Computed values

crystal & space group & case & functional & remark & result \\
\hline
reaction Ru(cymene)(chd)(g) + 69/4 O2(g) → Ru(s) + 16 CO2(g) + 17/2 H2(g) + 5/2 H2O(g) & - & chd: 1,3-cyclohexadiene, cymene: p-cymene & optB88-vdW//rev-vdW-DF2 & this method missed its lab check, putting depositions too far uphill & electronic reaction energy -68.16 eV; reaction free energy with each gas at 1 bar (200 °C) -74.20 eV; reaction free energy with each gas at 1 bar (300 °C) -75.22 eV; reaction free energy with each gas at 1 bar (400 °C) -76.27 eV \\
bulk Y$_{2}$O$_{3}$ crystal & Ia-3 & etch reaction 1/2 Y2O3(s) + 3 HCl(g) + en(g) → YCl3(en)(g) + 1.5 H2O(g) (en = ethylenediamine) & rev-vdW-DF2//r2SCAN+rVV10 & only r2SCAN+rVV10 has a lab check's verdict & overall reaction energy per atom removed -1.13 eV \\
a-InGaZnO$_{4}$ at a low density of 5.53 g/cm³ & - & O atom (neighbours Ga at 1.90 Å (which has 4 O), Zn at 1.96 Å (5 O), In at 2.07 Å (4 O); 2.66 Å from the defect) at an O vacancy (charge 0; the missing O was bonded to 4 In; nearest metals In at 2.0 Å, In at 2.1 Å, In at 2.5 Å, In at 2.5 Å and Ga at 3.5 Å), broadening = 1 eV, energy calibrated to expt. ZnO peak & r2SCAN with half a core hole & such values missed their lab check; a learned potential made the glass & onset of the O K-edge absorption (where the cross-section reaches 0.25 Mb) 531.22 eV; centroid of the O K-edge absorption (over 528 to 548 eV) 538.51 eV; peak energy of the O K-edge absorption (1st of 3 peaks) 534.7 eV; peak energy of the O K-edge absorption (2nd of 3 peaks) 537.3 eV; peak energy of the O K-edge absorption (3rd of 3 peaks) 546.4 eV \\
amorphous Ga-Zn oxide (Ga:Zn = 1:1) & - & O atom (bonded to 2 Ga and 2 Zn; 3.21 Å from the defect) at an O vacancy (charge 0; the missing O was bonded to 2 Ga and 1 Zn; nearest metals Ga at 1.6 Å, Zn at 1.7 Å, Ga at 2.8 Å, Zn at 3.0 Å and Ga at 3.2 Å) & HSE06 on r2SCAN geometries & such values missed their lab check; a learned potential made the glass & quadrupole coupling C_Q of ¹⁷O 4.08 MHz \\
Al$_{0.25}$Ga$_{0.75}$N(0001) with an overlayer of Al$_{2}$O$_{3}$ & - & N vacancy (charge 0; spin moment 1 μB; 4.0 Å into the Al0.25Ga0.75N from the interface at the Ga face (0001) of Al0.25Ga0.75N; nearest its centre are Ga at 1.9 Å, Al at 1.9 Å and Ga at 2.0 Å) in a stack & PBEsol on HSE06 geometries & atoms' shifts narrowly missed their lab check; one small model of the interface; the glass has partly ordered & initial-state N 1s binding-energy shift caused by the defect (mean over 2 atoms 3.1 Å from the defect's centre, the 2nd highest in value of 3 sorts there) 0.12 eV; initial-state N 1s binding-energy shift caused by the defect (one atom 3.1 Å from the defect's centre, the highest in value of 3 sorts there) 0.26 eV; initial-state Ga 2p binding-energy shift caused by the defect (one atom 3.2 Å from the defect's centre) 0.01 eV; initial-state N 1s binding-energy shift caused by the defect (one atom 3.2 Å from the defect's centre, the 3rd highest in value of 3 sorts there) -0.08 eV; initial-state N 1s binding-energy shift caused by the defect (one atom 3.2 Å from the defect's centre, the 2nd highest in value of 3 sorts there) 0.00 eV; initial-state N 1s binding-energy shift caused by the defect (mean over 2 atoms 3.2 Å from the defect's centre, the highest in value of 3 sorts there) 0.07 eV \\
Ti$_{2}$AlN & P6$_{3}$/mmc & F$_\text{i}$ migration, fastest diffusion direction, in the (001) plane, p(HF) = p(H$_{2}$) = 1 bar, assuming a dilute solution and no compound formation & PBEsol + harmonic transition-state theory on rescaled r2SCAN geometries and vibrations & not checked against measurements; one saddle of the network is mostly a move of host atoms, with an assumed prefactor & log10 of the permeability in atoms/(m s) (100 °C) -1.7; log10 of the permeability in atoms/(m s) (400 °C) 7.0; log10 of the permeability in atoms/(m s) (800 °C) 11.2 \\
monoclinic ZrO2 & P21/c & Ta on Zr's site next to Y on Zr's site, charge +1, spin 1/2, about C1 symmetry, nucleus: O with 3 Zr at 2.07 to 2.18 Å, 2.68 Å from the atom with the most spin & r2SCAN on HSE06 geometries & in a test radical the isotropic part was over 25% off the all-electron value & isotropic ¹⁷O hyperfine coupling a -14.0 MHz; axial ¹⁷O hyperfine coupling b (A∥ = a + 2b) -13.8 MHz \\
α-Ga2O3 (R-3c) with Ta on 1.56% of the Ga sites (6.5×10²⁰ cm⁻³) & - & periodic array of neutral dopants, at the undoped r2SCAN lattice, site symmetry 1 & DFT (r2SCAN) & not checked against measurements; another form is close in energy, and other methods may prefer it & change from spin-orbit coupling in the Fermi level's depth in the band (undoped host with as many electrons in rigid bands) 0.000 eV \\
a-Ga-Zn-O (cation ratio Ga:Zn = 2:1) & - & O atom (bonded to 2 Ga and 1 Zn; to 2 Ga without the defect; 3.38 Å from the defect) at an O vacancy (charge +2; the missing O was bonded to 2 Ga and 1 Zn; nearest metals Ga at 2.0 Å, Ga at 2.4 Å, Zn at 2.9 Å, Ga at 3.0 Å and Zn at 3.7 Å) & DFT (r2SCAN) & not checked against measurements; a learned potential made the glass; includes a lasting rearrangement of the glass; without the cell's charged background, about 0.2 eV higher per unit of positive charge; with the core hole its sign may differ & initial-state O 1s binding-energy shift (relative to its element's mean in the defect-free film) 0.20 eV; initial-state O 1s binding-energy shift (relative to the same atom without the defect) 0.86 eV \\
H on 1L 1T-HfSe$_{2}$ (one adsorbed atom) & - & - & transition-state theory on HSE06//r2SCAN+rVV10 with r2SCAN+rVV10's prefactor & the same calculation in r2SCAN+rVV10 missed its lab check on barriers; the program warned about an electronic state; may depend on the cell and k-mesh & rate per path of hopping in the easiest direction (25 °C) 2.5e+09 s⁻¹; rate per path of hopping in the easiest direction (100 °C) 1.3e+10 s⁻¹; rate per path of hopping in the easiest direction (250 °C) 8.6e+10 s⁻¹; rate per path of hopping in the easiest direction (400 °C) 2.5e+11 s⁻¹ \\
added hydrogen atom in amorphous TaC & - & most stable position in a single cell, tantalum neighbors at 1.97, 2.02 and 2.03 Å & DFT (r2SCAN) & a learned potential made the glass & vibrational frequency of H in the fixed host (lowest of three modes) 819 cm⁻¹; vibrational frequency of H in the fixed host (middle of three modes) 1161 cm⁻¹; vibrational frequency of H in the fixed host (highest of three modes) 1190 cm⁻¹ \\
unsupported ($\bar{1}$11) nanosheet comprising 6 cationic layers of m-ZrO$_{2}$ (P21/c) & - & adsorbate-free, 2 Nd substituted for Zr and 1 O removed per 44 Å² cell, Nd one cation layer below the outermost & one-shot HSE06 on r2SCAN+rVV10 orbitals and geometries & not checked against measurements; includes a move of the O vacancy to the surface; the k-mesh can miss a band edge; 4f levels left out & ionisation energy (face near the dopants) 7.42 eV; ionisation energy (far face) 7.58 eV; electron affinity (face near the dopants) 2.22 eV; electron affinity (far face) 2.38 eV; theoretical band gap (counting any surface states) 5.2 eV \\